Calculated properties

Q: What does r2SCAN+SOC give for ScWN3 in P21/m?
A: The valence-band spin splitting is 0.00 meV, the VB spin-splitting coefficient α is 0.00 eV Å, the spin splitting ΔCB is 0.00 meV and the conduction band spin splitting parameter αc is 0.00 eV Å.

Q: What does r2SCAN+SOC give for C₁₃H₁₅NO₄Zn in P-1?
A: The valence-band spin splitting is 0.00 meV, the VB spin-splitting coefficient α is 0.00 eV Å, the spin splitting ΔCB is 0.00 meV and the conduction band spin splitting parameter αc is 0.00 eV Å.

Q: What does r2SCAN+SOC give for CsCl4F in C2/m?
A: The valence-band spin splitting is 0.00 meV, the VB spin-splitting coefficient α is 0.00 eV Å, the spin splitting ΔCB is 0.00 meV and the conduction band spin splitting parameter αc is 0.00 eV Å.

Q: What does r2SCAN+SOC give for RbCa(CO₃)F in P-6m2?
A: The valence-band spin splitting is 0.00 meV and the spin splitting ΔCB is 0.00 meV.

Task: estimate the r2SCAN+SOC result for La₃PSe₆ in Cmc2₁.
Answer: valence-band spin splitting 0.00 meV, spin splitting ΔCB 5 meV and conduction band spin splitting parameter αc 0.07 eV Å

Task: estimate the r2SCAN+SOC result for MgHTe in C2/m.
Answer: valence-band spin splitting 0.00 meV, VB spin-splitting coefficient α 0.00 eV Å, spin splitting ΔCB 0.00 meV and conduction band spin splitting parameter αc 0.00 eV Å

Q: What does r2SCAN+SOC give for C₁₂H₈CdCl₂N₂ in C2/c?
A: The valence-band spin splitting is 0.00 meV, the VB spin-splitting coefficient α is 0.00 eV Å, the spin splitting ΔCB is 0.00 meV and the conduction band spin splitting parameter αc is 0.00 eV Å.

Q: What does r2SCAN+SOC give for C₅H₁₀N₂O₈Zn in P-1?
A: The valence-band spin splitting is 0.00 meV, the VB spin-splitting coefficient α is 0.00 eV Å, the spin splitting ΔCB is 0.00 meV and the conduction band spin splitting parameter αc is 0.00 eV Å.

Task: estimate the r2SCAN+SOC result for C₁₈H₁₅NO₅ in Cc.
Answer: valence-band spin splitting 0.00 meV and spin splitting ΔCB 0.00 meV

Q: What does r2SCAN+SOC give for Ra(NH3)2(BH4)2 in Pnc2?
A: The valence-band spin splitting is 0.00 meV and the spin splitting ΔCB is 0.00 meV.

Q: What does r2SCAN+SOC give for SnSiS3 in P21/c?
A: The valence-band spin splitting is 0.00 meV, the VB spin-splitting coefficient α is 0.00 eV Å, the spin splitting ΔCB is 0.00 meV and the conduction band spin splitting parameter αc is 0.00 eV Å.

Task: estimate the r2SCAN+SOC result for C₈H₁₄ClNO in P2₁.
Answer: valence-band spin splitting 0.00 meV and spin splitting ΔCB 0.00 meV

Q: What does r2SCAN+SOC give for C₂₈H₂₂Cl₄O₄ in P-1?
A: The valence-band spin splitting is 0.00 meV, the VB spin-splitting coefficient α is 0.00 eV Å, the spin splitting ΔCB is 0.00 meV and the conduction band spin splitting parameter αc is 0.00 eV Å.

Task: estimate the r2SCAN+SOC result for Cs₃As₅O₉ in P31m.
Answer: valence-band spin splitting 0.00 meV, spin splitting ΔCB 0.00 meV and conduction band spin splitting parameter αc 0.12 eV Å

Task: estimate the r2SCAN+SOC result for C4H8Br4O2Sn in Pbcn.
Answer: valence-band spin splitting 0.00 meV, VB spin-splitting coefficient α 0.00 eV Å, spin splitting ΔCB 0.00 meV and conduction band spin splitting parameter αc 0.00 eV Å

Task: estimate the r2SCAN+SOC result for PbMgF₄ in Cmc2₁.
Answer: valence-band spin splitting 1 meV and spin splitting ΔCB 0.00 meV